quartz (SiO2) (space group P3_221, trigonal), F_O–V_O pair, N↑ − N↓ equivalent to 0 μB at q = +3 and 1 μB at q = +2, higher-lying local minimum at q = +2 | DFT-HSE06 (remark: one charge is never the lowest (negative U); the pair isn't bound at some charges; an unsure charge correction; one vibration describes it poorly; such barriers missed their lab check, and real ones can be far lower) | classical thermal barrier for hole capture from the 1D configuration-coordinate model, starting charge state +2: 0.40 eV
β-SiC, Mn_Si, μ_tot(q = -1) = 4 μB, μ_tot(q = -2) = 5 μB | HISS (remark: such barriers missed their lab check, and real ones can be far lower) | classical electron-capture energy barrier from the crossing of the configuration-coordinate curves, initial charge -1: 0.01 eV | nonradiative electron capture barrier in the Marcus approximation, charge state -1 before capture: 0.01 eV
monoclinic ZrO2, N_O, 4-fold Zr-coordinated O site, mean distance 2.21 Å, total magnetic moment 1 μB for q = 0 and 0 μB for q = -1, metastable configuration for q = 0 | DFT-HSE06 (remark: one charge is never the lowest (negative U); the host also self-traps holes; from an extrapolated curve; such barriers missed their lab check, and real ones can be far lower) | classical thermal barrier for hole capture from the 1D configuration-coordinate model, starting charge state -1: 0.04 eV
monoclinic HfO2, Lu_Hf–Lu_Hf pair, N↑ − N↓ equivalent to 0 μB at q = 0 and 1 μB at q = -1, higher-lying local minimum at q = -1 | DFT-HSE06 (remark: one charge is never the lowest (negative U); the carrier changes its orbital on the way; one vibration describes it poorly; from an extrapolated curve; such barriers missed their lab check, and real ones can be far lower) | classical electron-capture energy barrier from the crossing of the configuration-coordinate curves, initial charge 0: 0.02 eV | nonradiative electron capture barrier in the Marcus approximation, charge state 0 before capture: 0.04 eV
Si-I, Bi_Si–Si_i pair, μ_tot(q = 0) = 1 μB, μ_tot(q = -1) = 0 μB | HISS (remark: it has rearranged away from the named sites; such barriers missed their lab check, and real ones can be far lower) | classical electron-capture energy barrier from the crossing of the configuration-coordinate curves, initial charge 0: 0.52 eV | nonradiative electron capture barrier in the Marcus approximation, charge state 0 before capture: 0.32 eV
w-AlN, Ga_Al–V_Al pair, μ_tot(q = 0) = 3 μB, μ_tot(q = -1) = 2 μB | DD-r2SCAN (remark: the carrier changes its orbital on the way; from an extrapolated curve; such barriers missed their lab check, and real ones can be far lower) | classical thermal barrier for hole capture from the 1D configuration-coordinate model, starting charge state -1: 2.27 eV
c-In2O3, Zn_In–V_In pair, 6-fold O-coordinated In site (mean distance 2.18 Å) and 6-fold O-coordinated In site (mean distance 2.19 Å), total magnetic moment 0 μB for q = -2 and 1 μB for q = -3, metastable configuration for q = -2 | DD-r2SCAN (remark: one charge is never the lowest (negative U); a lower electronic state was found; the pair isn't bound at some charges; one vibration describes it poorly; such barriers missed their lab check, and real ones can be far lower) | classical electron-capture energy barrier from the crossing of the configuration-coordinate curves, initial charge -2: 1.01 eV
HfZrO4 (space group Pc), interstitial O, net spin 0 μB at charge 0 and 1 μB at charge -1 | DFT-r2SCAN (remark: a lower electronic state was found; one charge is never the lowest (negative U); from an extrapolated curve; such barriers missed their lab check, and real ones can be far lower) | classical electron-capture energy barrier from the crossing of the configuration-coordinate curves, initial charge 0: 0.07 eV | nonradiative electron capture barrier in the Marcus approximation, charge state 0 before capture: 0.00 eV